Computed values

According to one-shot HSE06 on r2SCAN+rVV10 orbitals and geometries, an unsupported 8-cation-layer Hf0.5Zr0.5O2 (110) slab cleaved from the monoclinic P21/c phase (Hf and Zr in alternate planes, with 1 H2O taken up on each face per 38 Å² cell) (remark: not checked against measurements; sensitive to the arrangement of H; the k-mesh can miss a band edge) has an ionisation energy (face with the higher vacuum level) of 7.58 eV, an ionisation energy (face with the lower vacuum level) of 7.49 eV, an electron affinity (face with the higher vacuum level) of 2.05 eV, an electron affinity (face with the lower vacuum level) of 1.96 eV and a theoretical band gap (counting any surface states) of 5.53 eV.
At the r2SCAN+rVV10 level, a free-standing (101) film of 5 cation layers cut from tetragonal (P42/nmc) HfO2 (indexed on a 3.6 × 3.6 × 5.2 Å cell, in-plane lattice relaxed, with areas as cut, bare) (remark: not checked against measurements; the film left that phase as it relaxed, and what it became depends on the search; the k-mesh can miss a band edge) shows an ionisation energy (mean of both faces) of 7.17 eV, an electron affinity (mean of both faces) of 2.33 eV and a theoretical band gap (counting any surface states) of 4.85 eV.
At the HSE06 on r2SCAN+rVV10 geometries level, an unsupported 6-cation-layer ZrO2 (001) slab cleaved from the monoclinic P21/c phase (1×2 cell, bare) (remark: this method missed its lab check; the k-mesh can miss a band edge) shows an ionisation energy (from the bulk band edge, mean of both faces) of 8.65 eV.
At the HSE06 on r2SCAN+rVV10 geometries level, a free-standing (0001) film of 2 cation layers cut from hexagonal (P-3m1) La2O3 (indexed on a 3.9 × 3.9 × 6.1 Å cell, bare) (remark: not checked against measurements; the k-mesh can miss a band edge) shows an ionisation energy (mean of both faces) of 6.46 eV, an electron affinity (mean of both faces) of 1.35 eV and a theoretical band gap (counting any surface states) of 5.11 eV.
At the r2SCAN+rVV10 level, an isolated slab of 10 cation layers cleaved from bulk rutile SnO2 (P42/mnm) along the (001) plane (bare) (remark: the same calculation in HSE06 missed its lab check; the k-mesh can miss a band edge) shows an ionisation energy (from the bulk band edge, mean of both faces) of 6.61 eV.
At the HSE06 on r2SCAN+rVV10 geometries level, an isolated slab of 4 cation layers cleaved from bulk Fm-3m fluorite CeO2 parallel to (110) (bare) (remark: this method missed its lab check; the k-mesh can miss a band edge) shows an ionisation energy (from the bulk band edge, mean of both faces) of 6.15 eV.
According to r2SCAN+rVV10, a free-standing (100) film of 6 cation layers cut from polar orthorhombic (Pca21) HfO2 (polar axis c, 1×2 cell, bare, doped with 1 La for Hf and 1 interstitial H per 51 Å² cell, dopants in the second cation layer) (remark: not checked against measurements; includes a lasting rearrangement of the host; includes a move of the H to the surface; the k-mesh can miss a band edge) has an ionisation energy (face near the dopants) of 6.82 eV, an ionisation energy (far face) of 7.67 eV, an electron affinity (face near the dopants) of 2.70 eV, an electron affinity (far face) of 3.55 eV and a theoretical band gap (counting any surface states) of 4.12 eV.
According to r2SCAN+rVV10, a free-standing (110) film of 9 cation layers cut from rock salt (Fm-3m) ZnO (bare) (remark: the same calculation in HSE06 missed its lab check; the k-mesh can miss a band edge) has an ionisation energy (from the bulk band edge, mean of both faces) of 5.59 eV.
According to r2SCAN+rVV10, an isolated slab of 6 cation layers cut parallel to the (100) plane of β-Ga2O3 (space group C2/m) (indexed on a 12.2 × 3.0 × 5.8 Å cell, 2×1 cell, with 1 × (O replaced by 2 Cl) on each face per 35 Å² cell) (remark: the same calculation in HSE06 missed its lab check; the k-mesh can miss a band edge) has an ionisation energy (from the bulk band edge, mean of both faces) of 9.20 eV.
According to r2SCAN+rVV10, an isolated slab of 6 cation layers cleaved from bulk rutile TiO2 (P42/mnm) along the (101) plane (in-plane lattice relaxed, with areas as cut, bare) (remark: not checked against measurements; the k-mesh can miss a band edge) has an ionisation energy (mean of both faces) of 6.98 eV, an electron affinity (mean of both faces) of 4.58 eV and a theoretical band gap (counting any surface states) of 2.40 eV.